Simulation summary

transition-state theory on HSE06-D3(BJ)//r²SCAN+rVV10 gives the reaction O-Ta(NtBu)(NEtMe)2* + H2O → O-Ta(NtBu)(NEtMe)(OH)* + HNEtMe (co-reactant's ligand exchange; following O-H* + Ta(NtBu)(NEtMe)3 → O-Ta(NtBu)(NEtMe)2* + HNEtMe; the grafted Ta is bonded to one O of the surface) on α-cristobalite SiO2(101) with 4.9 single silanols per nm² (1.63 nm² cell) (remark: r2SCAN+rVV10 missed its lab check on barriers; a higher saddle may lie on the way; a lower path may exist; the products lie above the transition state; the reference surface relaxed to a lower form) a log10 of the first-order rate constant in s⁻¹ for barrier crossing from the adsorbed state at 300 °C of 6.8 and a log10 of the first-order rate constant in s⁻¹ for barrier crossing from the adsorbed state at 400 °C of 7.5.